First-principles data

r2SCAN gives the (100) surface of monoclinic MnCo4Ni8 in No. 12 (7.8 Å film) a vacuum work function of 4.36 eV.

HSE06 gives the (110) surface of Sr4Mg3Ag in P4/mmm (11.4 Å film) a vacuum work function of 2.75 eV.

r2SCAN predicts that the (100) surface of monoclinic Ti3Zr2C2N3 in No. 12 (17.9 Å film) has a vacuum work function of 3.91 eV.

HSE06 predicts that the (001) surface of Ti3MoC3 in Cmcm (6.4 Å film) has a vacuum work function of 4.10 eV.

TM gives the (11-20) surface of hexagonal WRuB4 in No. 187 (8.7 Å film) a vacuum work function of 4.78 eV.

HSE06 predicts that a (101) slab of Mg3AuAg2 (about 9 Å thick ({310} on the underlying cubic axes), with Cu for the outermost Ag) has a vacuum work function of 3.54 eV.

SOGGA predicts that a (11-20) slab of WTi2VC4 (about 8 Å thick, with Nb for the outermost Ti) has a vacuum work function of 4.16 eV.

HSE06 gives the (010) surface of orthorhombic CrMoAs2 in No. 26 (12.5 Å film) a vacuum work function of 3.16 eV.